Simulation summary

## ordered W0.5Mo0.5SeTe, isolated sheet
PBEsol results
lattice constant a: 3.328 Å
lattice constant b: 6.066 Å
mean distance to the nearest neighbour: 2.602 Å
height between the outermost atoms: 3.956 Å

## barium calcium niobium oxide (Ba2CaNb3O9) in No. 65
PBEsol results
lattice constant a: 5.729 Å
lattice constant b: 17.12 Å
lattice constant c: 4.040 Å
density: 6.181 g/cm³
mean distance to the nearest neighbour: 2.180 Å
shortest distance from Ba to its first shell of neighbours: 2.849 Å

## ordered Hf0.125Zr0.875N in No. 12, (001) plane strained biaxially by -1.5%
PBEsol results
lattice constant a: 10.96 Å
lattice constant b: 6.336 Å
lattice constant c: 5.627 Å
density: 8.352 g/cm³
mean distance to the nearest neighbour: 2.246 Å
shortest distance from Zr to its first shell of neighbours: 2.258 Å

## tin germanide (Sn4Ge3) in No. 12
PBE results
lattice constant a: 13.49 Å
lattice constant b: 4.368 Å
lattice constant c: 6.744 Å
density: 6.444 g/cm³
mean distance to the nearest neighbour: 2.929 Å
β of the conventional cell: 116.0 °